3-layer stack of InSe in AbbA CaaC AccA stacking, stacking listed bottom to top, anions in uppercase
functional: HSE06 on r2SCAN+rVV10 geometries
remark: not checked against measurements
mean on-site electrostatic potential of layer 2 with respect to that of layer 1 (layers labeled from the bottom): 11.9 mV
mean on-site electrostatic potential of layer 3 with respect to that of layer 2 (layers labeled from the bottom): -13.3 mV

5-layer stack of MoS2 in AbA BcB CaC AbA CaC stacking, stacking listed bottom to top, anions in uppercase
functional: HSE06 on r2SCAN+rVV10 geometries
remark: not checked against measurements
mean on-site electrostatic potential of layer 2 with respect to that of layer 1 (layers labeled from the bottom): -43.3 mV
mean on-site electrostatic potential of layer 3 with respect to that of layer 2 (layers labeled from the bottom): -51.4 mV
mean on-site electrostatic potential of layer 4 with respect to that of layer 3 (layers labeled from the bottom): -50.8 mV
mean on-site electrostatic potential of layer 5 with respect to that of layer 4 (layers labeled from the bottom): 42.3 mV